Within HSE06, with the vacuum from r2SCAN+rVV10, the (010) facet of BeAl3As3I2 (C2221) is found to have a HSE06 ionization potential of 5.52 eV and an EA (HSE06, most stable surface) of 3.01 eV.

The (101) facet of LiSbClF5 (P1) (against: InP) was studied in HSE06, with the vacuum from r2SCAN+rVV10, where its HSE06 ionization potential equals 10.19 eV and its E_vac − EC (HSE06) equals 4.93 eV.

The (001) surface of CsNaO (P4/nmm) was studied in HSE06, with the vacuum from r2SCAN+rVV10, where its HSE06 ionization potential equals 2.07 eV and its EA (HSE06, most stable surface) equals -1.85 eV.

The (100) surface of ZnSbO2Cl (P4mm) was studied in HSE06, with the vacuum from r2SCAN+rVV10, where its HSE06 ionization potential equals 7.25 eV and its E_vac − EC (HSE06) equals 4.20 eV.

Measurements on AlAs (F-43m) find an ionisation energy of 6 eV and an electron affinity of 3.5 eV (approximate value). The (10-10) facet of wurtzite aluminum arsenide (P63mc) was studied in HSE06, with the vacuum from r2SCAN+rVV10, where its HSE06 ionization potential equals 5.75 eV and its EA (HSE06, most stable surface) equals 3.36 eV.

Within HSE06, with the vacuum from r2SCAN+rVV10, the (110) surface of chalcopyrite ZnSiP2 (I-42d) is found to have a HSE06 ionization potential of 5.89 eV and an EA (HSE06, most stable surface) of 3.97 eV.

The (10-1) facet of Bi(IO3)2Br (C2) (against: InP) was studied in HSE06, with the vacuum from r2SCAN+rVV10, where its HSE06 ionization potential equals 7.65 eV and its E_vac − EC (HSE06) equals 3.98 eV.

The (10-10) facet of ScGeO2N (P63/mmc) was studied in HSE06, with the vacuum from r2SCAN, where its HSE06 ionization potential equals 6.45 eV and its E_vac − EC (HSE06) equals 3.15 eV.